First-principles data

Task: estimate the r²SCAN result for Sn substituting for Si at the (112)[1-10] symmetric tilt grain boundary in C11b MoSi2 (1.22 solute atoms per nm²) (remark: not checked against measurements).
Answer: segregation energy from the same sort of site in bulk MoSi2 (negative if bound) (most stable site) -0.81 eV